DFT results

Cr-doped Ir Σ5 (310)[001] symmetric tilt grain boundary (fcc), Ir substitutional site, 0.6 Å off the boundary plane, 1 solute/0.94 nm²
functional: r²SCAN
remark: this method missed its lab check
impurity segregation energy with respect to the substitutional position in bulk Ir (negative = attractive): 0.57 eV

P at the coincidence interface of Ir(111) with N-terminated wurtzite AlN(000-1), one solute atom per 0.77 nm², matched at 4:3 surface cells, rotated by 30°, AlN strained by 1% and 1%
functional: r²SCAN
remark: not checked against measurements; an idealized interface, with no sites tried inside the AlN
impurity segregation energy from substitutional solution in bulk iridium, energetically most favourable site (negative if bound): -2.49 eV